Formula & Symmetry & Case & measured & Method & Remark & Result \\
\hline
MnTe & Cmc21 & +1.5% uniaxial strain along [010], other dimensions held & unstrained MnTe (NiAs type, P63/mmc): ordered moment = 5 μB (for Mn) & PBEsol & - & maximum local spin moment 4.054 μB \\
VCuI2F & C2/m & - & - & r2SCAN & doubtful: it includes the strain energy of another functional's geometry & ΔHf -1.05 eV atom⁻¹ \\